DFT results

## Ni₂InSb (P2₁, No. 4), at 9 GPa
PBEsol results
longest distance from Sb to its first shell of neighbours: 2.675 Å
change in volume: -7.358 %